AlN (space group F-43m), tensile loading in the [111] direction, uniaxial stress state; r²SCAN; ε_trans along [1-10] at ε_axial = +15%: -0.8 %; ε_trans along [1-10] at ε_axial = +16.2%: -0.8 %; ε_trans along [1-10] at ε_axial = +17.5%: -0.7 %
BeSe (space group F-43m), in tension along [110], other stresses relaxed; r²SCAN; ε_trans (⊥ load, ⊥ [001]) at ε_axial = +15%: -0.1 %; ε_trans (⊥ load, ⊥ [001]) at ε_axial = +17.5%: -0.2 %; ε_trans (⊥ load, ⊥ [001]) at ε_axial = +20%: -0.2 %; ε_trans (⊥ load, ⊥ [001]) at ε_axial = +22.5%: -0.2 %; ε_trans (⊥ load, ⊥ [001]) at ε_axial = +25%: -0.2 %; ε_trans (⊥ load, ⊥ [001]) at ε_axial = +27.5%: -0.2 %
Ru (space group P63/mmc), ordered Mg-for-Ru substitution (1 per 16 Ru sites), neutral Ru15Mg supercell, space group P-6m2, uniaxial tension along [0001], all other stress components relaxed; r²SCAN (remark: run without spin, though a magnetic state lies lower at the highest stress); ε_trans along [2-1-10] at ε_axial = +15%: -2.8 %; ε_trans along [2-1-10] at ε_axial = +17.5%: -3.2 %; ε_trans along [2-1-10] at ε_axial = +20%: -3.6 %
Mo3Al (space group Pm-3n), Cr3Si structure, under uniaxial tensile stress along [100]; r²SCAN; ε_trans (⊥ load, ⊥ [010]) at ε_axial = +1%: -0.2 %; ε_trans (⊥ load, ⊥ [010]) at ε_axial = +2.5%: -0.5 %; ε_trans (⊥ load, ⊥ [010]) at ε_axial = +5%: -1.0 %; ε_trans (⊥ load, ⊥ [010]) at ε_axial = +7.5%: -1.4 %; ε_trans (⊥ load, ⊥ [010]) at ε_axial = +10%: -1.8 %; ε_trans (⊥ load, ⊥ [010]) at ε_axial = +12.5%: -2.2 %
InP (space group P63mc), wurtzite structure, in tension along [0001], other stresses relaxed; r²SCAN; ε_trans along [2-1-10] at ε_axial = +1%: -0.2 %; ε_trans along [2-1-10] at ε_axial = +2.5%: -0.5 %; ε_trans along [2-1-10] at ε_axial = +5%: -1.0 %; ε_trans along [2-1-10] at ε_axial = +7.5%: -1.3 %; ε_trans along [2-1-10] at ε_axial = +10%: -1.6 %; ε_trans along [2-1-10] at ε_axial = +12.5%: -1.8 %
BP (space group F-43m), tensile loading in the [110] direction, uniaxial stress state; r²SCAN (remark: past the first instability in r2SCAN); ε_trans (⊥ load, ⊥ [001]) at ε_axial = +22.5%: -0.2 %; ε_trans (⊥ load, ⊥ [001]) at ε_axial = +25%: -0.2 %; ε_trans (⊥ load, ⊥ [001]) at ε_axial = +27.5%: -0.3 %; ε_trans (⊥ load, ⊥ [001]) at ε_axial = +30%: -0.3 %; ε_trans (⊥ load, ⊥ [001]) at ε_axial = +32.5%: -0.4 %
Mo5Si3 (space group I4/mcm), W5Si3-type structure, in tension along [001], other stresses relaxed; r²SCAN (remark: past the first instability in r2SCAN); ε_trans along [100] at ε_axial = +25%: -4.8 %; ε_trans along [100] at ε_axial = +27.5%: -5.1 %; ε_trans along [100] at ε_axial = +30%: -5.4 %; ε_trans along [100] at ε_axial = +32.5%: -5.7 %; ε_trans along [100] at ε_axial = +35%: -6.0 %; ε_trans along [100] at ε_axial = +37.5%: -6.3 %
TiAl (space group P4/mmm), L1₀ structure, [101] tensile loading, all other stress components relaxed; r²SCAN (remark: run without spin, though a magnetic state lies lower at the highest stress); ε_trans along [010] at ε_axial = +13.8%: -9.1 %; ε_trans along [010] at ε_axial = +15%: -10.1 %; ε_trans along [010] at ε_axial = +17.5%: -13.0 %
Cu (space group Fm-3m), ordered Li-for-Cu substitution (1 per 16 Cu sites), neutral Cu15Li cell of space group Im-3m, uniaxial tension along [110], other stress components relaxed; r²SCAN; ε_trans along [001] at ε_axial = +1%: -0.8 %; ε_trans along [001] at ε_axial = +2.5%: -2.2 %; ε_trans along [001] at ε_axial = +5%: -4.5 %; ε_trans along [001] at ε_axial = +6.2%: -5.8 %; ε_trans along [001] at ε_axial = +7.5%: -7.2 %; ε_trans along [001] at ε_axial = +8.1%: -7.9 %
TiN (space group Fm-3m), ordered alloy with F on 1 of 8 N sites, neutral Ti8N7F cell of symmetry Fm-3m, in tension along [100], other stresses relaxed; r²SCAN; ε_trans along [010] at ε_axial = +1%: -0.2 %; ε_trans along [010] at ε_axial = +2.5%: -0.5 %; ε_trans along [010] at ε_axial = +5%: -0.9 %; ε_trans along [010] at ε_axial = +7.5%: -1.3 %; ε_trans along [010] at ε_axial = +10%: -1.7 %; ε_trans along [010] at ε_axial = +12.5%: -2.1 %
PtAl2 (space group Fm-3m), fluorite structure, [111] tension at a constant hydrostatic pressure of 8 GPa, other stress components relaxed, stress and strain relative to the hydrostatic state; r²SCAN; ε_trans along [1-10] at ε_axial = +1%: -0.4 %; ε_trans along [1-10] at ε_axial = +2.5%: -0.9 %; ε_trans along [1-10] at ε_axial = +5%: -1.8 %; ε_trans along [1-10] at ε_axial = +7.5%: -2.7 %
W (space group Im-3m), ordered alloy with Ir on 1 of 16 W sites, neutral W15Ir cell of symmetry Pm-3m, in tension along [100], other stresses relaxed; r²SCAN; ε_trans along [010] at ε_axial = +15%: -4.9 %
NbN (space group Fm-3m), [111] compression with full transverse and shear relaxation; r²SCAN (remark: in r2SCAN the structure is unstable, or nearly so, even before it's strained); transverse strain perpendicular to the loading direction and to [1-10] at 0.8% compressive strain: 0.3 %; transverse strain perpendicular to the loading direction and to [1-10] at 2% compressive strain: 0.8 %; transverse strain perpendicular to the loading direction and to [1-10] at 4% compressive strain: 1.6 %; transverse strain perpendicular to the loading direction and to [1-10] at 6% compressive strain: 2.3 %; transverse strain perpendicular to the loading direction and to [1-10] at 8% compressive strain: 3.1 %; transverse strain perpendicular to the loading direction and to [1-10] at 10% compressive strain: 4.0 %
Ge (space group Fd-3m), ordered alloy with Mg on 1 of 16 Ge sites, neutral Ge15Mg cell of symmetry F-43m, in tension along [111], other stresses relaxed; r²SCAN; ε_trans (⊥ load, ⊥ [1-10]) at ε_axial = +1%: -0.2 %; ε_trans (⊥ load, ⊥ [1-10]) at ε_axial = +2.5%: -0.7 %; ε_trans (⊥ load, ⊥ [1-10]) at ε_axial = +5%: -1.3 %; ε_trans (⊥ load, ⊥ [1-10]) at ε_axial = +7.5%: -1.8 %; ε_trans (⊥ load, ⊥ [1-10]) at ε_axial = +10%: -2.1 %; ε_trans (⊥ load, ⊥ [1-10]) at ε_axial = +12.5%: -2.4 %
SiC (space group P63mc), polytype 6H, tensile axis [2-1-10], other σ_ij = 0; r²SCAN; ε_trans along [0001] at ε_axial = +1%: -0.1 %; ε_trans along [0001] at ε_axial = +2.5%: -0.2 %; ε_trans along [0001] at ε_axial = +5%: -0.4 %; ε_trans along [0001] at ε_axial = +7.5%: -0.6 %; ε_trans along [0001] at ε_axial = +10%: -0.8 %; ε_trans along [0001] at ε_axial = +12.5%: -1.0 %
CuBe (space group Pm-3m), tensile loading in the [111] direction, uniaxial stress state; r²SCAN (remark: past the first instability in r2SCAN); ε_trans (⊥ load, ⊥ [1-10]) at ε_axial = +27.5%: -5.1 %; ε_trans (⊥ load, ⊥ [1-10]) at ε_axial = +30%: -5.7 %
AlAs (space group F-43m), tensile axis [111], superimposed isotropic tension held at 2 GPa, remaining stresses relaxed, with the hydrostatically expanded crystal as the stress and strain reference; r²SCAN; ε_trans (⊥ load, ⊥ [1-10]) at ε_axial = +15%: -1.3 %; ε_trans (⊥ load, ⊥ [1-10]) at ε_axial = +17.5%: -1.3 %
CdTe (space group F-43m), [111] compression with full transverse and shear relaxation; r²SCAN; lateral strain in the [1-10] direction at 24% axial compression: 7.1 %
IrAl3 (space group P63/mmc), Na3As structure, under uniaxial tensile stress along [10-10]; r²SCAN; ε_trans (⊥ load, ⊥ [-12-10]) at ε_axial = +13.1%: -0.3 %; ε_trans (⊥ load, ⊥ [-12-10]) at ε_axial = +13.4%: -0.2 %; ε_trans (⊥ load, ⊥ [-12-10]) at ε_axial = +13.8%: -0.1 %; ε_trans (⊥ load, ⊥ [-12-10]) at ε_axial = +15%: 0.2 %
FeAl (space group Pm-3m), tensile loading in the [111] direction, uniaxial stress state; r²SCAN (remark: a lower, probably false magnetic state was set aside; run without spin, though a magnetic state lies lower at the highest stress; past the first instability in r2SCAN); ε_trans along [1-10] at ε_axial = +32.5%: -6.1 %
IrO2 (space group P42/mnm), rutile-type structure, in tension along [001], other stresses relaxed; r²SCAN (remark: run without spin, though a magnetic state lies lower at the highest stress); ε_trans (⊥ load, ⊥ [100]) at ε_axial = +1%: -0.3 %; ε_trans (⊥ load, ⊥ [100]) at ε_axial = +2.5%: -0.8 %; ε_trans (⊥ load, ⊥ [100]) at ε_axial = +5%: -1.4 %; ε_trans (⊥ load, ⊥ [100]) at ε_axial = +7.5%: -2.0 %; ε_trans (⊥ load, ⊥ [100]) at ε_axial = +10%: -2.4 %; ε_trans (⊥ load, ⊥ [100]) at ε_axial = +12.5%: -2.8 %
Co (space group P63/mmc), tensile axis [0001], superimposed isotropic tension held at 2 GPa, remaining stresses relaxed, with the hydrostatically expanded crystal as the stress and strain reference; PBEsol; ε_trans (⊥ load, ⊥ [2-1-10]) at ε_axial = +1%: -0.2 %; ε_trans (⊥ load, ⊥ [2-1-10]) at ε_axial = +2.5%: -0.5 %; ε_trans (⊥ load, ⊥ [2-1-10]) at ε_axial = +5%: -0.9 %; ε_trans (⊥ load, ⊥ [2-1-10]) at ε_axial = +7.5%: -1.3 %; ε_trans (⊥ load, ⊥ [2-1-10]) at ε_axial = +10%: -1.6 %
Pt (space group Fm-3m), tensile loading in the [111] direction, uniaxial stress state; r²SCAN (remark: a lower, probably false magnetic state was set aside; past the first instability in r2SCAN); ε_trans along [1-10] at ε_axial = +20%: -4.2 %; ε_trans along [1-10] at ε_axial = +22.5%: -4.4 %; ε_trans along [1-10] at ε_axial = +25%: -4.6 %; ε_trans along [1-10] at ε_axial = +27.5%: -4.8 %; ε_trans along [1-10] at ε_axial = +30%: -5.0 %
TaC (space group Fm-3m), in tension along [110], other stresses relaxed; r²SCAN (remark: past the first instability in r2SCAN); ε_trans along [001] at ε_axial = +40%: -5.4 %; ε_trans along [001] at ε_axial = +42.5%: -5.5 %; ε_trans along [001] at ε_axial = +45%: -5.7 %